Calculated properties

Calculations on the (010) surface of Sc5SbTe5 (C2/m) with r2SCAN+rVV10 yield an electron work function of 3.8 eV.

Calculations on the (310) surface of La2Tm3Ru2 (P-1) with r2SCAN meta-GGA yield an electron work function of 3.0 eV.

Calculations on a Pd₅Cu₂Ge(041) slab (Pbam) with r2SCAN meta-GGA yield an electron work function of 4.9 eV.

Calculations on a Zr₂Fe₃Ni(21-30) slab (P6₃/mmc) with r2SCAN meta-GGA yield an electron work function of 3.8 eV.

With r2SCAN meta-GGA, we obtain for a HfZn₂Al(212) slab (P4/mmm) an electron work function of 4.0 eV.

With r2SCAN meta-GGA, we obtain for the (103) surface of Ti2MoBe (P4/mmm) an electron work function of 4.2 eV.

With r2SCAN+rVV10, we obtain for a Ge₂Te₂Se(010) slab (Cmc2₁) an electron work function of 4.7 eV.

Calculations on a LiTa₃Os₄(100) slab (I4/mmm) with r2SCAN meta-GGA yield an electron work function of 4.8 eV.

With r2SCAN meta-GGA, we obtain for a NbRe₂N₂(10-10) slab (P6₃/mmc) an electron work function of 5.1 eV.

Calculations on a Sc₂TaC₂(10-14) slab (P-3m1) with r2SCAN meta-GGA yield an electron work function of 3.6 eV.

Calculations on a Pd₄Sb(231) slab (I4/m) with r2SCAN meta-GGA yield an electron work function of 4.8 eV.

With r2SCAN meta-GGA, we obtain for a Ca₅Si₃(30-34) slab (P6₃/mcm) an electron work function of 2.7 eV.

Calculations on a bcc Cr(411) slab with r2SCAN meta-GGA yield an electron work function of 3.7 eV. Experiment gives Cr (Im-3m) a work function of 4.6 eV (clean surface).

With r2SCAN meta-GGA, we obtain for a CsNb₁₂C₈Se₈(0001) slab (P-3m1) an electron work function of 1.9 eV.

Calculations on the (100) surface of SrCaN (F-43m) with r2SCAN+rVV10 yield an electron work function of 2.5 eV.

Calculations on a CoFeN(100) slab (P4mm) with r2SCAN meta-GGA yield an electron work function of 3.6 eV.